When a free pair of neutral helium and vanadium atoms (lowest electronic state found, relative to the separate atoms) is calculated with scalar-relativistic Hartree-Fock (remark: not checked against measurements), the interaction potential at an internuclear distance of 0.05 Å is 9302.8 eV, the interaction potential at an internuclear distance of 0.07 Å is 5910.6 eV, the interaction potential at an internuclear distance of 0.1 Å is 3511.4 eV, the interaction potential at an internuclear distance of 0.125 Å is 2483.5 eV, the interaction potential at an internuclear distance of 0.15 Å is 1850.5 eV and the interaction potential at an internuclear distance of 0.2 Å is 1128.7 eV. When a free pair of neutral niobium and silver atoms (lowest electronic state found, relative to the separate atoms) is calculated with scalar-relativistic CCSD(T) (remark: not checked against measurements), the interaction potential at an internuclear distance of 0.45 Å is 3811.1 eV, the interaction potential at an internuclear distance of 0.5 Å is 2787.5 eV, the interaction potential at an internuclear distance of 0.6 Å is 1597.4 eV, the interaction potential at an internuclear distance of 0.7 Å is 947.9 eV, the interaction potential at an internuclear distance of 0.8 Å is 557.0 eV and the interaction potential at an internuclear distance of 0.9 Å is 331.6 eV. When a free pair of neutral vanadium and manganese atoms (lowest electronic state found, relative to the separate atoms) is calculated with scalar-relativistic r²SCAN (remark: not checked against measurements), the interaction potential at an internuclear distance of 0.2 Å is 10696.4 eV, the interaction potential at an internuclear distance of 0.25 Å is 6557.5 eV, the interaction potential at an internuclear distance of 0.3 Å is 4193.6 eV, the interaction potential at an internuclear distance of 0.35 Å is 2811.3 eV, the interaction potential at an internuclear distance of 0.4 Å is 1973.5 eV and the interaction potential at an internuclear distance of 0.45 Å is 1438.5 eV. When a free pair of neutral beryllium and lanthanum atoms (lowest electronic state found, relative to the separate atoms) is calculated with scalar-relativistic MP2 (remark: not checked against measurements; less sure, as one determinant describes the pair poorly), the interaction potential at an internuclear distance of 0.5 Å is 509.5 eV and the interaction potential at an internuclear distance of 1.8 Å is 2.832 eV. We ran scalar-relativistic PBE0 on a free pair of neutral gallium and molybdenum atoms (lowest electronic state found, relative to the separate atoms) (remark: not checked against measurements) and found that its interaction potential at an internuclear distance of 0.7 Å is 599.9 eV, its interaction potential at an internuclear distance of 0.8 Å is 356.6 eV, its interaction potential at an internuclear distance of 0.9 Å is 222.9 eV, its interaction potential at an internuclear distance of 1 Å is 142.7 eV, its interaction potential at an internuclear distance of 1.1 Å is 92.29 eV and its interaction potential at an internuclear distance of 1.2 Å is 60.12 eV. We ran scalar-relativistic Hartree-Fock on an isolated pair of neutral Sb and Os atoms (lowest electronic state found, relative to the separate atoms) (remark: not checked against measurements; lacks spin-orbit coupling, which matters here) and found that its interaction potential at an internuclear distance of 1.8 Å is 10.73 eV, its interaction potential at an internuclear distance of 2 Å is 4.055 eV and its interaction potential at an internuclear distance of 2.2 Å is 1.154 eV. When an isolated pair of neutral Ti and Sn atoms (lowest electronic state found, relative to the separate atoms) is calculated with scalar-relativistic LDA (remark: not checked against measurements), the interaction potential at an internuclear distance of 0.6 Å is 1028.7 eV, the interaction potential at an internuclear distance of 0.7 Å is 591.1 eV, the interaction potential at an internuclear distance of 0.8 Å is 361.9 eV, the interaction potential at an internuclear distance of 0.9 Å is 233.0 eV, the interaction potential at an internuclear distance of 1 Å is 154.7 eV and the interaction potential at an internuclear distance of 1.1 Å is 103.4 eV. When a free pair of neutral helium and arsenic atoms (lowest electronic state found, relative to the separate atoms) is calculated with scalar-relativistic CCSD(T) (remark: not checked against measurements), the interaction potential at an internuclear distance of 1.3 Å is 4.563 eV, the interaction potential at an internuclear distance of 1.4 Å is 3.550 eV, the interaction potential at an internuclear distance of 1.5 Å is 2.918 eV, the interaction potential at an internuclear distance of 1.6 Å is 2.514 eV, the interaction potential at an internuclear distance of 1.8 Å is 1.838 eV and the interaction potential at an internuclear distance of 2 Å is 1.031 eV.